Computed values

| crystal | symmetry | theory | result |
|---|---|---|---|
| Cr2Cu5O10 | #2 | r²SCAN+U | bulk modulus 68 GPa |
| O4PbZr | #88 | a fit to the RPA's screening (on r²SCAN's bands) | screening wavenumber 1.42 Å⁻¹ |